Compound	Method	Remark	Result
CCN(a) → C2(a) + N(a) on the Ru(101̄5) facet	harmonic transition-state theory on r2SCAN+rVV10//rev-vdW-DF2	the same calculation in rev-vdW-DF2 missed its lab check on barriers	log10 of the forward rate constant in s⁻¹ at 200 °C -3.6; log10 of the forward rate constant in s⁻¹ at 300 °C -0.7; log10 of the forward rate constant in s⁻¹ at 400 °C 1.3; log10(k_rev/s⁻¹) at 300 °C, per site at unit coverages -9.6
CH₃C(C)CH₂(a) → CH₃C(C)CH(a) + H(a) on the Mo(110) facet	harmonic transition-state theory on rev-vdW-DF2	this method missed its lab check on barriers	log10 of the forward rate constant in s⁻¹ at 200 °C 9.9; log10 of the forward rate constant in s⁻¹ at 300 °C 10.5; log10 of the forward rate constant in s⁻¹ at 400 °C 11.0; log10(k_rev/s⁻¹) at 300 °C, per site at unit coverages 4.4
surface reaction cyclo[CH₂CH₂CH₂CH₂CH₂CH₂CHCH](ads) → cyclo[CH₂CH₂CH₂CHCH₂CH₂CHCH](ads) + H(ads) on Rh(111)	harmonic transition-state theory on RPBE//rev-vdW-DF2	-	log10 of the forward rate constant in s⁻¹ at 200 °C -1.2; log10 of the forward rate constant in s⁻¹ at 300 °C 1.2; log10 of the forward rate constant in s⁻¹ at 400 °C 2.8; log10(k_rev/s⁻¹) at 300 °C, per site at unit coverages 9.3; log₁₀ of the surface reaction probability per collision from the gas phase at 300 °C -14.6
SiHF₂(a) → SiF₂(a) + H(a) on the Ir(211) facet	harmonic transition-state theory on rev-vdW-DF2	this method missed its lab check on barriers; the saddle is mainly another motion than the bond's breaking	log10 of the forward rate constant in s⁻¹ at 200 °C 11.8; log10 of the forward rate constant in s⁻¹ at 300 °C 11.9; log10 of the forward rate constant in s⁻¹ at 400 °C 12.0; log10(k_rev/s⁻¹) at 300 °C, per site at unit coverages 0.2